Simulation summary

1. initially bare TiN(100), then modified (N replaced by 2 O: 1.4 per nm²), recoil ejection of O from the surface, outermost O coordinated to 1 Ti of the surface, kicked straight out along the normal, lateral cell area 0.71 nm², 0 K: r²SCAN r(O–Ti) of the bond to the substrate prior to the kick 1.66 Å, Bader effective charge of the struck oxygen atom before momentum transfer -0.95 e, avg. Bader charge (bonded Ti neighbors, pre-kick) 1.96 e